Calculated properties

GFN1-xTB (tight binding) run on ordered Ga1.5In0.5O3 in No. 8, under 2.5 GPa pressure finished: average volume per atom = 11.6 Å3/atom